- SnMgK2 (Cmcm, no. 63): DFT-r2SCAN computed band gap Eg 0.4 eV
- Sn2Pt3Pd3Si (P-62m, no. 189): DFT-r2SCAN magnetic moment 0.0 μB per atom
- manganese carbodiimide (MnCN2) (Pnnm, no. 58): DFT-r2SCAN density 3.60 g cm⁻³, cohesion energy 5.36 eV/atom
- Bi2S11 (Pmn21, no. 31): DFT-r2SCAN computed band gap Eg 1.9 eV
- SbTeF (P63mc): r²SCAN+D4 volume 26 Å³/atom
- Fe2FrF7 (P4/mmm, no. 123): r²SCAN+U magnetic moment 0.0 μB per atom
- MgSbS2Br (C2/m, no. 12): r²SCAN+rVV10 formation energy -1.0 eV/atom
- Mn3Cu2Te4 (P-42m, no. 111): r²SCAN+rVV10 maximum magnetic moment on an individual atom 4.33 μB, spontaneous magnetization 0.25 T, energy by which FM order is favored over the best competing order -176 meV per magnetic atom
- TaSnNa2N3 (P63mc, no. 186): DFT-r2SCAN computed band gap Eg 1.4 eV
- CsLiS (P213): DFT-HSE06 computed lowest direct bandgap 4.12 eV
- In2NiY (Cmcm, no. 63): DFT-r2SCAN magnetic moment 0.0 μB per atom
- In2AgLiSe4 (I-4, no. 82): r²SCAN+rVV10 density 5.13 g cm⁻³, energy above the lowest-energy combination of other phases 0 meV/atom, cohesion energy 3.37 eV/atom
- arsenic trioxide (As4O6) (R3c, no. 161): HSE06+D3 computed lowest direct bandgap 4.64 eV, density 3.84 g cm⁻³, energy above the lowest-energy combination of other phases 49 meV/atom [experiment: As4O6 (arsenolite (cubic), Fd-3m): density 3.851 g/cm³ (323 K); As4O6 (monoclinic, P21/c): band gap 4.0 eV]
- β-sulfur trioxide: DFT-r2SCAN formation energy -1.1 eV/atom [experiment: formation enthalpy -449.6 kJ/mol (β, single crystal, 298 K)]
- U5C3S2 (R-3m): DFT-r2SCAN formation energy -0.9 eV/atom
- Rh3SrO6 (P-31m, no. 162): DFT-r2SCAN (remark: the magnetic order is undecided) maximum magnetic moment on an individual atom 0.25 μB, spontaneous magnetization 0.00 T, unsigned degree of spin polarisation at EF 0.0 %, energy by which FM order is favored over the best competing order -1 meV per magnetic atom
- LuNa3Sb2 (I-42d, no. 122), start: r²SCAN: G0W0@r²SCAN minimum direct band gap Eg (G0W0 on r2SCAN) 2.67 eV, direct QP gap minus fundamental QP gap (G_0W_0 from r2SCAN) 0.31 eV
- Ga2Fe2GeN5 (C2, no. 5): DFT-r2SCAN stabilization energy of the lowest collinear or noncollinear state relative to the ferromagnet 185 meV per magnetic atom
- Mn2BaH6 (P6/mmm, no. 191): DFT-r2SCAN maximum magnetic moment on an individual atom 3.03 μB, spontaneous magnetization 0.00 T, unsigned degree of spin polarisation at EF 0.0 %, energy by which FM order is favored over the best competing order -15 meV per magnetic atom
- LiAs5O12 (P21/m, no. 11): DFT-HSE06 volume 11 Å³/atom
- Mn3F8 (P-1, no. 2): r²SCAN+U maximum magnetic moment on an individual atom 4.16 μB, spontaneous magnetization 1.02 T
- Ni2LiNaF6 (R3, no. 146): r²SCAN+U maximum magnetic moment on an individual atom 1.74 μB, spontaneous magnetization 0.00 T, energy by which FM order is favored over the best competing order -31 meV per magnetic atom
- NaYCu2O4 (P21/m): r²SCAN+rVV10 volume 12 Å³/atom
- Sr5As3H (P63/mcm, no. 193): G0W0 with the Wannier-Mott model (from r²SCAN) lowest direct exciton energy (G0W0+BSE) 1.68 eV